Calculated properties

Sn3Ge3Se3STe2 [Cm, No. 8]
functional: AM05
remark: doubtful: it includes the strain energy of another functional's geometry
energy of mixing from Sn3Ge3Se4Te2 and Sn3Ge3S4Te2 in the Cm structure: -1.789 meV/atom